{"compound": "V2WSi2", "space_group": "P4/mbm", "system": "(100) surface, 9.7 Å film", "method": "r2SCAN+SOC", "remark": "doubtful: it includes the strain energy of another functional's geometry", "γ_surf [J/m2]": 2.5}
{"compound": "EuCl2", "space_group": "Pnma", "system": "(010) surface, 8.8 Å film", "method": "vdW-DF2", "remark": "doubtful: it includes the strain energy of another functional's geometry", "γ_surf [J/m2]": 0.3}
{"compound": "Al₄CrHf (001)", "space_group": "#51", "system": "19.7 Å slab", "method": "BEEF-vdW", "remark": "doubtful: it includes the strain energy of another functional's geometry", "γ_surf [J/m2]": 1.3}
{"compound": "TaFr₂OCl₅ (100)", "space_group": "#107", "system": "7.1 Å slab", "method": "PET-MAD-S 1.6 (machine-learned potential)", "γ_surf [J/m2]": 0.2}
{"compound": "Pt₂YCa (110)", "space_group": "#225", "system": "4.9 Å slab", "method": "r²SCAN", "γ_surf [J/m2]": 0.9}
{"compound": "Ru₅Nb₃Ti₂ (100)", "space_group": "#12", "system": "6.5 Å slab", "method": "HSE06", "remark": "doubtful: it includes the strain energy of another functional's geometry", "γ_surf [J/m2]": 2.6}
{"compound": "NbHf₂VC₄ (010)", "space_group": "#12", "system": "6.3 Å slab", "method": "r²SCAN", "remark": "doubtful: it includes the strain energy of another functional's geometry", "γ_surf [J/m2]": 3.3}
{"compound": "V2Pt", "space_group": "Fmmm", "system": "(001) surface, 11.7 Å film", "method": "LDA", "remark": "doubtful: it includes the strain energy of another functional's geometry", "γ_surf [J/m2]": 3.6}
{"compound": "Zr2TiAl3", "space_group": "P63/mmc", "system": "(10-10) surface, 4.7 Å film", "method": "HSE03", "remark": "doubtful: it includes the strain energy of another functional's geometry", "γ_surf [J/m2]": 1.7}
{"compound": "Ba2MgBi2", "space_group": "Cmc21", "system": "(100) surface, 7.5 Å film", "method": "MS-PBEl", "remark": "doubtful: it includes the strain energy of another functional's geometry", "γ_surf [J/m2]": 0.6}
{"compound": "RhCu3Al6", "space_group": "P3m1", "system": "(11-20) surface, 8.3 Å film", "method": "r²SCAN", "γ_surf [J/m2]": 1.4}
{"compound": "PdRbCsSe₂ (100)", "space_group": "#44", "system": "3.8 Å slab", "method": "HISS", "remark": "doubtful: it includes the strain energy of another functional's geometry", "γ_surf [J/m2]": 0.5}
{"compound": "Al₃GaN₂P₂ (112̄0)", "space_group": "#156", "system": "3.5 Å slab", "method": "HSE06", "remark": "doubtful: it includes the strain energy of another functional's geometry", "γ_surf [J/m2]": 0.4}
{"compound": "Rh₂Ti₂La (100)", "space_group": "#139", "system": "4.3 Å slab", "method": "HSE06", "remark": "doubtful: it includes the strain energy of another functional's geometry", "γ_surf [J/m2]": 1.6}
{"compound": "Ru₃Ti₂Y (110)", "space_group": "#123", "system": "6.6 Å slab", "method": "r²SCAN", "γ_surf [J/m2]": 2.2}
{"compound": "SnV₂ (100)", "space_group": "#139", "system": "8.1 Å slab", "method": "r²SCAN", "γ_surf [J/m2]": 2.0}